First-principles data

crystal, symmetry, functional, remark, result
FeLaC2, "Cc, #9", r²SCAN+rVV10, doubtful: it includes the strain energy of another functional's geometry, E_f -0.2 eV per atom
Hf2TiVO8, Pmmm, r²SCAN, "doubtful: the run may have ended in a false, metastable or unconverged electronic or spin state", electronic DOS in a window of about ±0.4 eV centered on the Fermi energy 0.233 states/eV per atom; spin polarization P close to the Fermi level 99.95 %; largest atomic spin magnetic moment 1.038 Bohr magnetons; energy relative to the ordered Imm2 structure 20.08 meV atom⁻¹